DFT results

- gas-phase dissociative ionization e⁻ + SnH3(OiPr) → SnH3 + OiPr⁺ (rearranged) + 2 e⁻: PBE0-D3(BJ)//ωB97X-D3(BJ) (remark: not checked against measurements) minimum energy thermochemically required for the reaction at 0 K 8.80 eV
- gas-phase dissociative electron attachment e⁻ + GeMe3(O2CH) → GeMe3⁻ + O2CH: r2SCAN-D4//ωB97X-D3(BJ) (remark: not checked against measurements) minimum energy thermochemically required for the reaction at 0 K 3.08 eV
- gas-phase dissociative ionization e⁻ + Ta(NtBu)(NH2) → Ta(NtBu)⁺ + NH2 + 2 e⁻: ωB97M-V//ωB97X-D3(BJ) (remark: not checked against measurements; a ground state's spin is unsure; spin-contaminated) minimum energy thermochemically required for the reaction at 0 K 10.96 eV
- gas-phase ion-pair formation e⁻ + BMe2I → BMeI⁺ + CH3⁻ + e⁻: r2SCAN-D4//ωB97X-D3(BJ) (remark: not checked against measurements) minimum energy thermochemically required for the reaction at 0 K 10.84 eV
- the gas-phase dissociative electron attachment e⁻ + AlH(OMe) → AlH + OCH3⁻: CCSD(T)//ωB97X-D3(BJ) (remark: not checked against measurements) minimum energy thermochemically required for the reaction at 0 K 1.90 eV
- dissociative attachment process e + IrOBr → Br⁻ + IrO in the gas phase: ωB97M-V//ωB97X-D3(BJ) (remark: not checked against measurements; unsure, as CCSD(T) disagrees; a ground state's spin is unsure) minimum energy thermochemically required for the reaction at 0 K 0.08 eV
- gas-phase dissociative electron attachment e⁻ + TiCl3(SMe) → TiCl3 + SMe⁻: CCSD(T)//ωB97X-D3(BJ) (remark: not checked against measurements; some of this molecule's thresholds have a large triples correction) minimum energy thermochemically required for the reaction at 0 K 1.07 eV
- electron-induced loss of a singly charged oxygen cation from gas-phase MoOCl(OH) leaving neutral MoCl(OH) and 2 free electrons: CCSD(T)//ωB97X-D3(BJ) (remark: not checked against measurements; some of this molecule's thresholds have a large triples correction) minimum energy thermochemically required for the reaction at 0 K 20.32 eV
- electron-attachment-induced fragmentation of vapor-phase C2F5Cl into C2F5⁻ and neutral Cl, parent molecule: chloropentafluoroethane: PBE0-D3(BJ)//ωB97X-D3(BJ) (remark: not checked against measurements) minimum energy thermochemically required for the reaction at 0 K 1.89 eV
- gas-phase dissociative ionization e⁻ + GaH2(OtBu) → GaH2⁺ + OtBu + 2 e⁻: ωB97M-V//ωB97X-D3(BJ) (remark: not checked against measurements) minimum energy thermochemically required for the reaction at 0 K 10.99 eV
- gas-phase dissociative ionization e⁻ + YH(vinyl)2 → YH(vinyl) + C2H3⁺ + 2 e⁻: ωB97M-V//ωB97X-D3(BJ) (remark: not checked against measurements) minimum energy thermochemically required for the reaction at 0 K 12.08 eV
- the gas-phase dissociative electron attachment e⁻ + MnCl2 → MnCl⁻ + Cl: B2GP-PLYP-D3(BJ)//ωB97X-D3(BJ) (remark: not checked against measurements) minimum energy thermochemically required for the reaction at 0 K 3.11 eV
- gas-phase electron-impact dissociative ionization e + SiF2(NCO) → SiF(NCO)⁺ + F + 2e: PBE0-D3(BJ)//ωB97X-D3(BJ) (remark: not checked against measurements) minimum energy thermochemically required for the reaction at 0 K 14.32 eV
- the gas-phase dissociative ionization e⁻ + AlCl2(OtBu) → AlCl(OtBu) + Cl⁺ + 2 e⁻: PBE0-D3(BJ)//ωB97X-D3(BJ) (remark: not checked against measurements) minimum energy thermochemically required for the reaction at 0 K 17.87 eV
- the gas-phase dissociative electron attachment e⁻ + BOCl2 → BCl2⁻ + O: r2SCAN-D4//ωB97X-D3(BJ) (remark: not checked against measurements) minimum energy thermochemically required for the reaction at 0 K 4.78 eV
- the gas-phase dissociative electron attachment e⁻ + RuMe2 → RuMe⁻ + CH3: CCSD(T)//ωB97X-D3(BJ) (remark: not checked against measurements) minimum energy thermochemically required for the reaction at 0 K 1.49 eV
- the gas-phase ion-pair formation e⁻ + RhCp(cod) → Rh(cod)⁺ + Cp⁻ + e⁻, cod: 1,5-cyclooctadiene: B2GP-PLYP-D3(BJ)//ωB97X-D3(BJ) (remark: not checked against measurements) minimum energy thermochemically required for the reaction at 0 K 8.42 eV
- gas-phase electron-impact dissociative ionization e + WOCl4 → WCl4⁺ + O + 2e: B2GP-PLYP-D3(BJ)//ωB97X-D3(BJ) (remark: not checked against measurements) minimum energy thermochemically required for the reaction at 0 K 14.37 eV
- the gas-phase ion-pair formation e⁻ + CH2Ph → Ph⁺ + CH2⁻ + e⁻, parent molecule: benzyl radical: ωB97M-V//ωB97X-D3(BJ) (remark: not checked against measurements) minimum energy thermochemically required for the reaction at 0 K 12.73 eV
- gas-phase dissociative ionization e⁻ + InMe2(OSiMe3) → InMe2 + OSiMe3⁺ (rearranged) + 2 e⁻: ωB97M-V//ωB97X-D3(BJ) (remark: not checked against measurements) minimum energy thermochemically required for the reaction at 0 K 10.16 eV
- reaction SnHBr3(g) + e⁻ → SnBr3⁺(g) + H⁻(g) + e⁻: CCSD(T)//ωB97X-D3(BJ) (remark: not checked against measurements) minimum energy thermochemically required for the reaction at 0 K 10.36 eV
- the gas-phase dissociative ionization e⁻ + Mo(CO)5(PMe3) → Mo(CO)4(PMe3)⁺ + CO + 2 e⁻: PBE0-D3(BJ)//ωB97X-D3(BJ) (remark: not checked against measurements) minimum energy thermochemically required for the reaction at 0 K 9.07 eV
- electron-attachment-induced fragmentation of vapor-phase CH2SH into H2CS⁻ and neutral H, parent molecule: sulfanylmethyl radical: PBE0-D3(BJ)//ωB97X-D3(BJ) (remark: not checked against measurements) minimum energy thermochemically required for the reaction at 0 K 1.34 eV
- gas-phase ion-pair formation e⁻ + WO2(OMe) → WO(OMe)⁺ + O⁻ + e⁻: ωB97M-V//ωB97X-D3(BJ) (remark: not checked against measurements; a ground state's spin is unsure) minimum energy thermochemically required for the reaction at 0 K 13.41 eV
- reaction HfCl3(OAc)(g) + e⁻ → HfCl2(OAc)⁺(g) + Cl⁻(g) + e⁻: r2SCAN-D4//ωB97X-D3(BJ) (remark: not checked against measurements) minimum energy thermochemically required for the reaction at 0 K 7.97 eV
- gas-phase dissociative ionization e⁻ + Si(iPr)F2 → SiF2 + iPr⁺ + 2 e⁻: CCSD(T)//ωB97X-D3(BJ) (remark: not checked against measurements) minimum energy thermochemically required for the reaction at 0 K 8.88 eV
- gas-phase BH3⁺ production via e⁻ + BH3(OH2) → BH3⁺ + H2O + 2e⁻: PBE0-D3(BJ)//ωB97X-D3(BJ) (remark: not checked against measurements) minimum energy thermochemically required for the reaction at 0 K 12.30 eV
- gas-phase ion-pair formation e⁻ + Ta(NtBu)(OH)2 → Ta(NtBu)(OH)⁺ + OH⁻ + e⁻: r2SCAN-D4//ωB97X-D3(BJ) (remark: not checked against measurements) minimum energy thermochemically required for the reaction at 0 K 10.39 eV
- gas-phase dissociative ionization e⁻ + Nb(NtBu)(NEt2)2 → Nb(NEt2)2⁺ (rearranged) + NtBu + 2 e⁻: PBE0-D3(BJ)//ωB97X-D3(BJ) (remark: not checked against measurements) minimum energy thermochemically required for the reaction at 0 K 10.61 eV
- gas-phase dissociative electron attachment e⁻ + SiCl(OMe) → SiCl + OCH3⁻: r2SCAN-D4//ωB97X-D3(BJ) (remark: not checked against measurements) minimum energy thermochemically required for the reaction at 0 K 3.16 eV
- the gas-phase dissociative electron attachment e⁻ + TaEtCl3 → TaCl3⁻ + C2H5: r2SCAN-D4//ωB97X-D3(BJ) (remark: not checked against measurements; a ground state's spin is unsure) minimum energy thermochemically required for the reaction at 0 K 1.29 eV
- electron-attachment-induced fragmentation of vapor-phase AsF5 into AsF4⁻ and neutral F: ωB97M-V//ωB97X-D3(BJ) (remark: not checked against measurements; unsure, as CCSD(T) disagrees) minimum energy thermochemically required for the reaction at 0 K -0.24 eV